DFT results

| crystal | functional | remark | result |
|---|---|---|---|
| iron rhodium (110) [Pm-3m]/gold (100) [Fm-3m] interface, lattice match 2 | r²SCAN+rVV10 | - | work of separation per unit area 3.20 J/m^2; shortest interfacial contact distance 2.67 Å; V_CPD -0.280 eV |
| Bi4Te3 (10-11) [R-3m]/sodium chloride (100) [Fm-3m] interface | r²SCAN+rVV10 | - | work of separation per unit area 0.137 J/m^2; shortest interfacial contact distance 3.17 Å; interfacial dipole shift 0.215 eV |
| P-3m1 SrMg2Sb2(0001) on C2/c Lu2SiO5(11-1) | r²SCAN+rVV10 | - | work of separation per unit area 1.26 J/m^2; shortest interfacial contact distance 1.98 Å; interfacial dipole shift 1.13 eV |
| strontium sulfide (100) [Fm-3m]/gallium oxide (100) [C2/m] interface | r²SCAN+rVV10 | - | work of separation per unit area 0.514 J/m^2; shortest interfacial contact distance 2.58 Å; interfacial dipole shift -0.833 eV |
| Ba3SnO (110) [Pm-3m]/molybdenum phosphide (10-11) [P-6m2] interface | r²SCAN+rVV10 | - | work of separation per unit area 1.28 J/m^2; shortest interfacial contact distance 3.04 Å; V_CPD -2.54 eV |
| ruthenium aluminide (110) [Pm-3m]/copper indium oxide (01-12) [R-3m] interface | r²SCAN+rVV10 | this method failed a lab check: work of separation | work of separation per unit area 1.97 J/m^2 |
| vanadium diboride (10-12) [P6/mmm]/Ca4As2O (001) [I4/mmm] interface | r²SCAN+rVV10 | this method failed a lab check: work of separation | work of separation per unit area 1.56 J/m^2 |
| radium (111) [Im-3m]/palladium (111) [Fm-3m] interface | r²SCAN+rVV10 | - | work of separation per unit area 2.64 J/m^2; shortest interfacial contact distance 2.69 Å; V_CPD -3.05 eV |
| SRO (010) [Pnma]/VRh3 (100) [Pm-3m] interface | r²SCAN+rVV10 | - | work of separation per unit area 4.76 J/m^2; shortest interfacial contact distance 1.82 Å; V_CPD 0.0458 eV |
| PtSn (10-10) [P6_3/mmc]/palladium monotelluride (10-10) [P6_3/mmc] interface | r²SCAN+rVV10 | - | work of separation per unit area 1.74 J/m^2; shortest interfacial contact distance 2.76 Å; V_CPD -0.471 eV |
| scandium dodecaboride (100) [Fm-3m]/germanium monosulfide (001) [Pnma] interface, lattice match 3 | r²SCAN+rVV10 | this method failed a lab check: work of separation | work of separation per unit area 0.897 J/m^2 |
| Ba3P4 (010) [Fdd2]/Cu2MgSiS4 (010) [Pmn2_1] interface | r²SCAN+rVV10 | - | work of separation per unit area 0.642 J/m^2; shortest interfacial contact distance 2.22 Å; interfacial dipole shift -1.15 eV |
| zirconium disulfide (0001) [P-3m1]/lead sulfide (111) [Fm-3m] interface | r²SCAN+rVV10 | - | work of separation per unit area 0.260 J/m^2; shortest interfacial contact distance 3.08 Å; interfacial dipole shift 1.34 eV |
| silicon ditelluride (0001) [P-3m1]/indium germanate (110) [C2/m] interface, lattice match 3 | r²SCAN+rVV10 | this method failed a lab check: work of separation | work of separation per unit area 0.355 J/m^2 |
| boron nitride (0001) [P6_3/mmc]/copper gallium diselenide (101) [I-42d] interface | r²SCAN+rVV10 | - | work of separation per unit area 0.237 J/m^2; shortest interfacial contact distance 3.14 Å; interfacial dipole shift -0.220 eV |
| tantalum (100) [Im-3m]/dihafnium sulfide (10-12) [P6_3/mmc] interface | r²SCAN+rVV10 | - | work of separation per unit area 4.22 J/m^2; shortest interfacial contact distance 2.71 Å; V_CPD -0.0793 eV |
| R-3c Ga2O3(01-12) on C2/c Ta2O5(100) | r²SCAN+rVV10 | - | work of separation per unit area 3.00 J/m^2; shortest interfacial contact distance 1.90 Å; interfacial dipole shift -1.09 eV |
| magnesium (0001) [P6_3/mmc]/rubidium selenide (110) [Fm-3m] interface, lattice match 3 | r²SCAN+rVV10 | this method failed a lab check: work of separation | work of separation per unit area 0.455 J/m^2 |
| HgCdO2 (010) [C2/m]/titanium dioxide (110) [P4_2/mnm] interface, lattice match 2 | r²SCAN+rVV10 | - | work of separation per unit area 0.993 J/m^2; shortest interfacial contact distance 1.86 Å; interfacial dipole shift -1.60 eV |
| tetraindium triselenide (100) [Pnnm]/strontium titanate (100) [Pm-3m] interface | r²SCAN+rVV10 | - | work of separation per unit area 0.898 J/m^2; shortest interfacial contact distance 2.11 Å; interfacial dipole shift 2.04 eV |
| Pm-3m RuAl(110) on Imma SiB3(100), fit 2 | r²SCAN+rVV10 | this method failed a lab check: work of separation | work of separation per unit area 3.77 J/m^2 |
| YCu5 (0001) [P6/mmm]/YCo5 (0001) [P6/mmm] interface | r²SCAN+rVV10 | - | work of separation per unit area 4.33 J/m^2; shortest interfacial contact distance 2.48 Å; V_CPD -0.383 eV |
| tin diselenide (0001) [P-3m1]/scandium vanadate (101) [I4_1/amd] interface | r²SCAN+rVV10 | - | work of separation per unit area 0.375 J/m^2; shortest interfacial contact distance 2.93 Å; interfacial dipole shift -0.218 eV |
| iron rhodium (111) [Pm-3m]/GST (0001) [P-3m1] interface | r²SCAN+rVV10 | this method failed a lab check: work of separation | work of separation per unit area 1.89 J/m^2 |
| P63mc CdSe(11-20) on C2/c BiVO4(010) | r²SCAN+rVV10 | - | work of separation per unit area 0.621 J/m^2; shortest interfacial contact distance 2.30 Å; interfacial dipole shift -0.420 eV |
| tin dioxide (100) [P4_2/mnm]/zinc selenide (110) [F-43m] interface | r²SCAN+rVV10 | - | work of separation per unit area 0.555 J/m^2; shortest interfacial contact distance 1.99 Å; interfacial dipole shift 0.671 eV |
| BaMoO3 (100) [Pm-3m]/magnesium sulfide (100) [Fm-3m] interface | r²SCAN+rVV10 | this method failed a lab check: work of separation | work of separation per unit area 1.09 J/m^2 |
| PdCoO2 (0001) [R-3m]/dimolybdenum nitride (101) [I4_1/amd] interface | r²SCAN+rVV10 | - | work of separation per unit area 5.46 J/m^2; shortest interfacial contact distance 2.39 Å; V_CPD 0.708 eV |
| Cu2SiS3 (010) [Cc]/gallium antimonide (110) [F-43m] interface | r²SCAN+rVV10 | - | work of separation per unit area 0.552 J/m^2; shortest interfacial contact distance 2.41 Å; interfacial dipole shift 0.728 eV |
| Fd-3m ScNi2(110) on Pbcn Mo2C(010) | r²SCAN+rVV10 | - | work of separation per unit area 4.69 J/m^2; shortest interfacial contact distance 1.84 Å; V_CPD -0.185 eV |
| platinum (111) [Fm-3m]/aluminum niobate (20-1) [C2/m] interface, lattice match 3 | r²SCAN+rVV10 | this method failed a lab check: work of separation | work of separation per unit area 0.817 J/m^2 |
| yttrium disilicide (101) [I4_1/amd]/Bi2GeTe4 (0001) [R-3m] interface | r²SCAN+rVV10 | this method failed a lab check: work of separation | work of separation per unit area 0.864 J/m^2 |